Calculated properties

* F dopant at the O site of amorphous In-Ga-O with cation ratio In:Ga = 1:2, oxygen position formerly bound to one gallium (1.83 Å) and two indium atoms (2.06, 2.15 Å): hybrid DFT (HSE06) (remark: a learned potential made the glass; not checked against measurements; one site in one model) (1+/1-) charge transition level below the CBM -0.03 eV
* interstitial O₂ in amorphous InGaZnO_x (In:Ga:Zn = 1:3:2), adjacent to a void, where the charge 0 state is a triplet O₂ molecule with no metal bound to either O: DFT (r2SCAN) (remark: a learned potential made the glass; not checked against measurements, and a related check on crystals missed; one site in one model) (0/2-) charge transition level below the CBM 0.22 eV, (0/1-) charge transition level below the CBM 0.35 eV, (1-/2-) charge transition level below the CBM 0.09 eV
* substitutional N at the O site in amorphous Ga₂O₃, in place of an O atom that had three Ga nearest neighbors at 1.86, 1.86 and 1.91 Å: HISS (remark: a learned potential made the glass; not checked against measurements, and a related check on crystals missed; one site in one model; includes a lasting rearrangement of the glass) (1+/1-) charge transition level below the CBM 1.66 eV, (1+/1-) charge transition level above the VBM 3.07 eV
* substitutional N at the O site in a-InGaZnO with In:Ga:Zn = 2:1:3, in place of an O atom that had two Zn neighbors at 1.88 and 1.92 Å and one In neighbor at 2.04 Å: HSE06 (relaxed in HSE06) (remark: a learned potential made the glass; not checked against measurements, and a related check on crystals missed; one site in one model; includes a lasting rearrangement of the glass) (1+/0) charge transition level below the CBM -0.13 eV, (1+/1-) charge transition level above the VBM 2.29 eV, (1+/0) charge transition level above the VBM 2.44 eV
* substitutional F at the O site in a-InGaZnO with In:Ga:Zn = 1:1:2, in place of an O atom that had two Zn neighbors at 1.92 and 1.95 Å and one In neighbor at 2.11 Å: HISS (remark: a learned potential made the glass; not checked against measurements; one site in one model; includes a lasting rearrangement of the glass) (1+/1-) charge transition level below the CBM -0.02 eV
* N on O's site in amorphous In-Ga-Zn oxide (In:Ga:Zn = 4:2:3), at an O site originally bonded to Ga at 1.85 Å, In at 2.09 Å, In at 2.14 Å: hybrid DFT (HSE06) (remark: a learned potential made the glass; not checked against measurements, and a related check on crystals missed; the RPA puts such levels lower in energy; one site in one model; includes a lasting rearrangement of the glass) (1+/1-) charge transition level below the CBM 0.76 eV
* indium on the boron site in freestanding monolayer h-BN: hybrid DFT (HSE06) (remark: the electrons may not be bound; the conduction band edge is a weakly bound state; such values missed their lab check) (1-/2-) charge transition level below the CBM -0.57 eV
* substitutional N at the O site in amorphous In₂O₃, in place of an O atom that had three In nearest neighbors at 2.07, 2.08 and 2.14 Å: HISS (remark: a learned potential made the glass; not checked against measurements, and a related check on crystals missed; one site in one model) (1+/1-) charge transition level below the CBM 0.68 eV, (1+/1-) charge transition level above the VBM 2.28 eV
* oxygen interstitial defect in amorphous In-Ga-Zn oxide of metal composition In:Ga:Zn = 2:1:2, site relaxing to a peroxide at q = 0, with O–Ga = 1.98 Å and O–In = 2.24 Å on one O, O–Zn = 1.95 and 1.99 Å on the other: DD-PBE0 (remark: a learned potential made the glass; not checked against measurements, and a related check on crystals missed; one site in one model) (0/2-) charge transition level below the CBM 1.20 eV, (0/2-) charge transition level above the VBM 1.87 eV
* N on O's site in amorphous In-Zn oxide (In:Zn = 2:1), at an O site originally bonded to Zn at 1.90 Å, In at 2.05 Å, In at 2.08 Å: HSE06 (relaxed in HSE06) (remark: a learned potential made the glass; not checked against measurements, and a related check on crystals missed; one site in one model; includes a lasting rearrangement of the glass) (0/1-) charge transition level below the CBM 0.57 eV, (1+/1-) charge transition level above the VBM 1.60 eV, (0/1-) charge transition level above the VBM 1.44 eV
* interstitial O in amorphous In-Ga oxide (In:Ga = 2:1), at a site where it rests at charge 0 as a peroxide ion, with O bonded to In at 2.10 Å, In at 2.12 Å, and O bonded to In at 2.27 Å, In at 2.33 Å: HISS (remark: a learned potential made the glass; not checked against measurements, and a related check on crystals missed; a single hole may be bound too weakly; one site in one model) (0/1-) charge transition level below the CBM 0.66 eV, (1-/2-) charge transition level below the CBM 1.75 eV, (0/1-) charge transition level above the VBM 2.81 eV, (1-/2-) charge transition level above the VBM 1.72 eV
* V_O + 2H defect complex in low-density amorphous InGaZnO₄ (4.75 g cm⁻³), mean of the values at the individual sites: DD-PBE0 (remark: a learned potential made the glass; not checked against measurements) (2+/0) charge transition level below the CBM 0.45 eV, Ec − E(+2/0), both charge states taken after any downhill hop 0.47 eV
* oxygen vacancy (V_O) in amorphous gallium zinc oxide with Ga:Zn = 5:1, S7 (174-atom structural model): DFT (r2SCAN) (remark: a learned potential made the glass; not checked against measurements; the RPA puts such levels lower in energy) EC − ε(+2/0) with each charge state at its lowest-energy site 0.09 eV
* self-trapped hole center in the peroxide configuration (q = +2) in amorphous In-Ga-Zn oxide (3:1:1 cation ratio), within a few Å of an O site at EV, initially d(O–Zn) = 1.88, 1.97 Å and d(O–In) = 2.09 Å: DFT (r2SCAN) (remark: a learned potential made the glass; not checked against measurements, and a related check on crystals missed; one site in one model; the holes would rather be in the valence band) (2+/0) charge transition level below the CBM 1.42 eV, (2+/0) charge transition level above the VBM -0.19 eV
* self-trapped holes (a peroxide at charge +2) in amorphous In-Ga-Zn oxide (In:Ga:Zn = 3:1:2), on atoms within a few Å of an O site at the top of the valence band, originally bonded to Zn at 1.86 Å, Zn at 1.92 Å, Zn at 1.96 Å: hybrid DFT (HSE06) (remark: a learned potential made the glass; not checked against measurements, and a related check on crystals missed; one site in one model) (2+/0) charge transition level below the CBM 1.26 eV, (2+/0) charge transition level above the VBM 0.97 eV
* substitutional F at the O site in a-InGaZnO with In:Ga:Zn = 4:1:1, O site originally coordinated by four In atoms at 2.12, 2.15, 2.17 and 2.20 Å: HISS (remark: a learned potential made the glass; not checked against measurements; one site in one model; includes a lasting rearrangement of the glass) (1+/1-) charge transition level below the CBM -0.69 eV
* interstitial O in amorphous In-Ga-Zn oxide (In:Ga:Zn = 5:1:3), at a site where it rests at charge 0 as a peroxide ion, with O bonded to In at 2.15 Å, In at 2.15 Å, Ga at 2.33 Å, and O bonded to Ga at 1.91 Å, In at 2.51 Å: HSE06 (relaxed in HSE06) (remark: a learned potential made the glass; not checked against measurements, and a related check on crystals missed; the RPA puts such levels lower in energy; one site in one model) (0/2-) charge transition level below the CBM 0.72 eV
* N on O's site in amorphous In-Ga-Zn oxide (In:Ga:Zn = 1:1:4), at an O site originally bonded to Ga at 1.83 Å, Zn at 1.98 Å, In at 2.05 Å: DFT (r2SCAN) (remark: a learned potential made the glass; not checked against measurements, and a related check on crystals missed; the RPA puts such levels lower in energy; one site in one model) (1+/1-) charge transition level below the CBM 0.34 eV
* oxygen interstitial defect in amorphous In-Ga-Zn oxide of metal composition In:Ga:Zn = 10:1:1, where, in charge state 0, a peroxide bond joins an O lying 2.29 and 2.37 Å from two In atoms to an O lying 2.07 Å from Zn and 2.18 and 2.30 Å from two In atoms: hybrid DFT (HSE06) (remark: a learned potential made the glass; not checked against measurements, and a related check on crystals missed; a single hole may be bound too weakly; one site in one model) (0/1-) charge transition level below the CBM 0.64 eV, (1-/2-) charge transition level below the CBM 0.65 eV, (0/1-) charge transition level above the VBM 1.43 eV, (1-/2-) charge transition level above the VBM 1.43 eV
* F dopant at the O site of amorphous Ga-Zn-O with cation ratio Ga:Zn = 1:5, O site originally coordinated by four Zn atoms at 1.90, 1.95, 1.99 and 2.06 Å: DFT (r2SCAN) (remark: a learned potential made the glass; not checked against measurements; one site in one model; includes a lasting rearrangement of the glass) (1+/1-) charge transition level below the CBM -0.56 eV
* substitutional N at the O site in a-InGaZnO with In:Ga:Zn = 2:3:1, in place of an O atom that had two Ga neighbors at 1.83 and 1.87 Å and one In neighbor at 2.16 Å: HISS (remark: a learned potential made the glass; not checked against measurements, and a related check on crystals missed; one site in one model) (1+/1-) charge transition level below the CBM 1.57 eV, (1+/1-) charge transition level above the VBM 1.87 eV
* N dopant at the O site of amorphous In-Zn-O with cation ratio In:Zn = 1:2, mean of the values at the individual sites: hybrid DFT (HSE06) (remark: a learned potential made the glass; not checked against measurements, and a related check on crystals missed; a single hole may be bound too weakly) (1+/0) charge transition level below the CBM 0.38 eV, (0/1-) charge transition level below the CBM 0.61 eV, (1+/0) charge transition level above the VBM 1.69 eV, (0/1-) charge transition level above the VBM 1.45 eV
* N dopant at the O site of amorphous In-Zn-O with cation ratio In:Zn = 1:1, O position, pre-defect bond distances (Å): 1.96 (Zn), 2.09 (In), 2.14 (In), 2.22 (Zn): HISS (remark: a learned potential made the glass; not checked against measurements, and a related check on crystals missed; a single hole may be bound too weakly; one site in one model; includes a lasting rearrangement of the glass) (1+/0) charge transition level below the CBM 0.91 eV, (1+/0) charge transition level above the VBM 2.05 eV
* substitutional F at the O site in a-InGaZnO with In:Ga:Zn = 2:1:1, on the O site with neighbors Ga (1.86 Å), Ga (1.88 Å), Zn (2.10 Å) and In (2.14 Å) in the pristine host: HISS (remark: a learned potential made the glass; not checked against measurements; one site in one model; includes a lasting rearrangement of the glass) (1+/1-) charge transition level below the CBM -1.27 eV